Calculated properties

AM05 predicts that CdZnPb2As4 (space group I-4) (on the lattice of MgZnPb2As4) has a density of states within about 0.2 eV of the Fermi level of 0.074 states/eV per atom.